## Ti2N (space group No. 136), C diffusing interstitially, at rest C takes a site of N and pushes that atom out, at the highest saddle for diffusion in three dimensions, C next to 3 Ti, host N displaced off the lattice sites
DFT-r2SCAN results
vibrational energy ħω of C in the fixed host (lower of two modes across the path): 78 meV
vibrational energy ħω of C in the fixed host (higher of two modes across the path): 84 meV

## the gas-phase dissociative electron attachment e⁻ + pyrrole → C4H4N (SMILES C1=C[N]C=C1) + H⁻
CCSD(T)//ωB97X-D3(BJ) results
remark: not checked against measurements
thermochemical threshold energy at 0 K: 3.30 eV

## gas-phase dissociative electron attachment e⁻ + In(vinyl)2 → In(vinyl) + C2H3⁻
B2GP-PLYP-D3(BJ)//ωB97X-D3(BJ) results
remark: not checked against measurements
thermochemical threshold energy at 0 K: 0.75 eV

## single Cu adatom on Ta(110) with Pb in a quarter of its top layer
r2SCAN+rVV10 results
remark: the added element's arrangement is assumed
energy change on exchange with a surface atom: -0.362 eV

## α-cristobalite SiO2(101) with 4.9 single Si-OH groups per nm², reaction O-H* + W(NtBu)2(NMe2)2 → O-W(NtBu)2(NMe2)* + HNMe2 (first ligand exchange), 1.63 nm² cell
RPBE//r2SCAN+rVV10 results
remark: not checked against measurements
adsorption energy before reaction (negative if bound): 0.36 eV
reaction energy (from the separated reactants to the separated products): -0.35 eV
reaction energy (from the separated reactants to the separated products, at the best site found): -0.31 eV
reaction energy (from the separated reactants to the adsorbed products, before desorption): 0.52 eV
desorption energy of the gaseous product: -0.88 eV

## cleavage of the CoBr2–O bond in gas-phase CoOBr2
r2SCAN-D4//ωB97X-D3(BJ) results
remark: not checked against measurements
bond dissociation energy at 0 K: 2.97 eV

## MnP-type NiSi
rev-vdW-DF2 results
remark: not checked against measurements
harmonic free energy of formation at 200 °C: -0.491 eV/atom
harmonic free energy of formation at 300 °C: -0.491 eV/atom
harmonic free energy of formation at 400 °C: -0.491 eV/atom

## elementary step CH3C(O)NCH* + * → CH3C(O)NC* + H* on Ir(111)
harmonic transition-state theory on RPBE//rev-vdW-DF2 results
remark: no saddle, as the path falls straight to the products
log10 of the forward rate constant in s⁻¹ (200 °C): 10.3
log10 of the forward rate constant in s⁻¹ (300 °C): 10.7
log10 of the forward rate constant in s⁻¹ (400 °C): 11.1
log10 of the backward rate constant in s⁻¹ (300 °C, per site at unit coverages): 5.2

## polar orthorhombic (Pca21) HfO2 with Ca on 3.12% of the cation sites and compensating vacancies on 1.56% of the O sites, (001) film at -3% biaxial strain, one quasi-random Hf31CaO63 cell, uniform polarization reversal with oxygen crossing the cation planes, through Pbcm
DFT (LDA) results
remark: not checked against measurements
switching barrier: 127.6 meV per formula unit
energy of the reversed state relative to the start, with the dopants left in place: -0.2 meV per formula unit
spontaneous polarization (half the charge switched along c): 66.1 μC/cm²

## 4H-SiC (space group No. 186), W(Si) center, 4H polytype, charge -1, spin 3/2, on the hexagonal site of Si, about C3v symmetry, nucleus: C with 4 Si at 1.88 to 1.91 Å, 4.74 Å from the atom with the most spin, mean of 3 alike
r2SCAN on HSE06 geometries results
remark: in a test radical the isotropic part was over 25% off the all-electron value
isotropic ¹³C hyperfine coupling a: 12.5 MHz
axial ¹³C hyperfine coupling b (A∥ = a + 2b): 0.60 MHz

## Pca2₁ Hf0.5Zr0.5O2 with Sc on 6.25% and W on 3.12% of the cation sites, stress-free, one quasi-random Zr15Hf14Sc2WO64 cell, single domain, axis 1 the long one and 3 along the polarization as counted from fluorite
DFT-PBEsol results
remark: not checked against measurements
piezoelectric constant d33: -2.3 pm/V
piezoelectric constant d31: -3.6 pm/V
piezoelectric constant d32: -2.3 pm/V
piezoelectric constant d15: -3.5 pm/V
piezoelectric constant d24: 8.4 pm/V
piezoelectric constant d33,f of a clamped film (along c): -4.09 pm/V

## Al/Ru-terminated RuAl(110) with one Ru atom 2.1 Å below the surface replaced by P
rev-vdW-DF2 results
height of P above the clean surface's top atoms: -1.56 Å
displacement of P from the lattice site: 0.74 Å
distance from P to the nearest Ru: 2.30 Å
distance from P to the nearest Al: 2.56 Å
Bader charge of P: -0.63 e
largest displacement of a host atom: 0.71 Å